First-principles data

GeF₄ [Cmce] | HSE06 | calculated electronic band gap: 7.06 eV